Calculated properties

Compound	Space group	Case	Method	Remark	Result	lab value
orthorhombic CdHg₂S₂Se	Cmc2₁	-	DFT-HSE06	-	formation energy -0.43 eV/atom	-
hexagonal Mg₇Ga₄	P-6m2	Pb-on-Ga substitution (11-fold site), 1 out of 12	DFT-r2SCAN	-	substitutional energy 0.43 eV	-
Fe3Co3Ni	I4mm	(110) surface, 5.2 Å film	DFT-PBEsol	-	net magnetization 2.04 μB per atom	-
cubic AuAg₇	Fm-3m	neutral Au vacancy, Au-rich case, periodic cell with 32 atoms	DFT-r2SCAN	-	formation energy 1.22 eV	-
monoclinic MgZnGa	C2/m	neutral Ga vacancy, vs. pure elements, 24 atoms/cell	DFT (LDA)	doubtful: it includes the strain energy of another functional's geometry	formation energy 0.85 eV	-
cubic Ni₆Zn₂N	Fm-3m	(1 1 1) slab, d_slab = 12.5 Å	DFT-r2SCAN	-	γ_surf 1.88 J/m2	-
LaY2In3Te6	C2/m	Bi substituting for Te (site 2 of 2), 1 in 18	DFT-PBEsol	-	substitutional energy 1.37 eV	-
Y4Ga2Sn3Ge	Cm	-	HSEsol	-	volume per atom 23.8 A^3/atom	-
trigonal TiSnS₂Se₂	P-3m1	-	r2SCAN+D3(BJ)	-	lattice constant a 3.635 Å; lattice constant c 11.92 Å	-
tetragonal Nb₂Ir₂In	P4/mbm	(1 0 0) slab, d_slab = 3.8 Å	DFT-PBEsol	-	N(E) within ~0.2 eV of EF 0.972 states/eV per atom	-
tetragonal Rb₂CdCl₂Br₂	I4/mmm	neutral Rb vacancy, vs. pure elements, 35 atoms/cell	DFT-HSE06	doubtful: it includes the strain energy of another functional's geometry	formation energy 5.51 eV	-
tetragonal Ba₂Ti₅O₉	P4/mmm	Sr-on-Ba substitution, 1 out of 4	HISS	-	N(E) within ~0.4 eV of EF 0.219 states/eV per atom	-
tetragonal Ni₈Ge	I4/mmm	Fe-on-Ni substitution (next to 1 Ge and 11 Ni), 1 out of 24	DFT-r2SCAN	-	lattice constant a 7.427 Å; lattice constant c 3.522 Å; mean distance between the dopant and its 12 nearest neighbours 2.476 Å; lattice volume change on a per-atom basis 0.500 %	-
orthorhombic Sr₄SeTe₃	Cmmm	-	DFT-HSE06	doubtful	electron effective mass m* 0.35 mₑ	-
cubic NaTl₂AlF₆	Fm-3m	-	vdW-DF3-opt2	-	harmonic average of the effective mass of holes over crystal directions 1.108 mₑ	-
rhombohedral SnGeSi₁₂	R3m	-	DFT-r2SCAN	-	lattice constant a 3.915 Å; lattice constant c 67.25 Å	-
tetragonal Ag₂MnSnS₄	I-42m	Pb-on-Ag substitution, 1 out of 8	DFT-r2SCAN	-	substitutional energy 0.62 eV	-
tetragonal MgIn₂Bi	P4/mmm	Tl-on-In substitution, 1 out of 16	DFT-r2SCAN	-	lattice constant c 5.501 Å; mean distance between the dopant and its 12 nearest neighbours 3.477 Å; lattice volume change on a per-atom basis 0.565 %	-
Hf6Sb2As	-	(10-10) film, about 13 Å thick (on the ordered crystal's own axes)	MGGAC	-	vacuum work function 4.16 eV	-
tetragonal BaPb₃Cu₄Te₈	I4mm	-	MACE-MPA-0 (machine-learned potential)	-	formation energy -0.36 eV/atom	-
monoclinic Cu₅Ge	C2/m	neutral Cu vacancy (site 1 of 3), 36-site supercell	BEEF-vdW	-	N(E) within ~0.4 eV of EF 0.306 states/eV per atom	-
Ca3Ag2AuPSb2	Amm2	-	DFT-r2SCAN	-	volume per atom 23.2 A^3/atom	-
AgInSe2	R-3m	(11-20) surface, 7.9 Å film	DFT-HSE06	-	calculated smallest direct gap 3.160 eV	bulk AgInSe2 (I-42d): band gap 1.18 eV
monoclinic Hg₂Ge₂P₃As	C2	-	HSE12	-	harmonic average of the effective mass of holes over crystal directions 0.113 mₑ	-